Calculated properties

Calculations on the reaction Si-OH + HBr → Si-Br + H2O of one molecule with one Si-OH bond in SiO2 glass with six Si atoms per OH group (represented by Si36O75H6) (at one 1.61 Å bond picked as typical, with the attacked Si bonded to 4 O, and the leaving O to 1 H and 1 Si at an angle of 121° to the bond, in the product) with r2SCAN+rVV10 (remark: the glass is a bond-switching model) yield an internuclear distance r between the attacked silicon and the bromine of the attacking molecule of 2.15 Å.